With rev-vdW-DF2, we obtain for Mo(C₆H₆)₂(ads) on bare β-phase Mo₂N(001) (adsorbed as the whole molecule, 0.69 per square nanometre) (remark: partly dissociated, with a bond stretched by over 18%; the surface is metastable, as it has a lower form) a shortest bond length between an Mo atom of the adsorbate and an N atom of the surface of 2.05 Å.